Calculated properties

With TASK on r²SCAN geometries, we obtain for 4H-SiC (P63mc) with Pb on 6.25% of the C sites (3.0×10²¹ cm⁻³) (periodic array of neutral dopants, site beside 4 Si (hexagonal), at the undoped r2SCAN lattice, site symmetry 3m, no spin-orbit coupling) (remark: not checked against measurements; the structure may be peculiar to so small a cell; another form is close in energy, and other methods may prefer it; the doped cell is a semimetal) a theoretical ⟨EIB⟩ − EV of the lowest gap impurity band of 1.33 eV, a theoretical minimum energy of the lowest impurity band in the band gap, measured from the valence band maximum of 0.94 eV, a theoretical lowest gap impurity band, upper edge above the VBM of 1.74 eV, a lowest in-gap IB filling of 100 %, a Pb weight of the lowest impurity band in the band gap of 33 % and a lead-neighbour weight of the lowest impurity band in the gap of 21 %.